Simulation summary

RPBE//r²SCAN+rVV10 run on H-terminated Ge(110), neutral Te atom on Ge's site, A = 1.36 nm² per surface cell (remark: r2SCAN+rVV10 missed its lab check; includes a rearrangement of the surface) finished: energy change on moving the atom from the sixth layer to the second layer = -1.05 eV